| Crystal | Method | Work of separation [J/m²] | Shortest distance across [Å] | Interface dipole [eV] |
|---|---|---|---|---|
| P4/nmm LaOF(100)/P63/mmc MoSe2(0001) interface, coincidence cell 2 | r2SCAN+rVV10 | 0.372 | 3.28 | -0.457 |
| Fm-3m PbSe(100)/Pa-3 RuSe2(100) interface | r2SCAN+rVV10 | 1.07 | 2.59 | -1.03 |